4H-silicon carbide, molybdenum atom occupying a carbon lattice site (MoC), 4H polytype, hexagonal (h) C site, neutral, Mo relaxed off the site, like an interstitial beside a vacancy, 1e20 defects/cm³ / HSE06 (partly with r2SCAN force constants) + T-matrix and Boltzmann transport (remark: the same calculation in r2SCAN missed its lab check; from a small supercell, whose images affect the defect strongly) / mean phonon-defect scattering rate (2 THz) 1.1 ns⁻¹ / mean phonon-defect scattering rate (3 THz) 8.0 ns⁻¹ / mean phonon-defect scattering rate (4 THz) 49 ns⁻¹ / mean phonon-defect scattering rate (6 THz) 350 ns⁻¹ / mean phonon-defect scattering rate (8 THz) 210 ns⁻¹ / mean phonon-defect scattering rate (12 THz) 170 ns⁻¹